DFT results

We ran r2SCAN+rVV10 on Ga (space group P-3m1) and found that its total magnetic moment per atom is 0.00 μB per atom.
When Sr6PtAs (space group R-3) is calculated with r2SCAN meta-GGA, the total magnetic moment per atom is 0.14 μB per atom.
We ran r2SCAN meta-GGA on Al2NiLi (space group Fm-3m) and found that its total magnetic moment per atom is 0.00 μB per atom.
We ran DFT (PBEsol) on Na2SO4·H2O (space group P1) and found that its total magnetic moment per atom is 0.00 μB per atom.
We ran r2SCAN+rVV10 on NaBO2 (space group Cmc21) and found that its total magnetic moment per atom is 0.00 μB per atom.
When Mo2CCl2 (space group P-3m1) is calculated with vdW-DF-cx, the total magnetic moment per atom is 0.00 μB per atom.
When TlAu(SeO4)2 (space group C2/m) is calculated with r2SCAN meta-GGA, the total magnetic moment per atom is 0.00 μB per atom.
When LaNaGeI3Br3 (space group P3) is calculated with DFT (PBE), the total magnetic moment per atom is 0.00 μB per atom.
We ran r2SCAN meta-GGA on InRbH2 (space group Cmcm) and found that its total magnetic moment per atom is 0.00 μB per atom.
We ran r2SCAN meta-GGA on AlCuCa2Si2 (space group P-6m2) and found that its total magnetic moment per atom is 0.00 μB per atom.
When NaGeNbO5 (space group Cc) is calculated with r2SCAN meta-GGA, the total magnetic moment per atom is 0.00 μB per atom.
We ran r2SCAN+rVV10 on CdInTe2 (space group I-42m) and found that its total magnetic moment per atom is 0.00 μB per atom.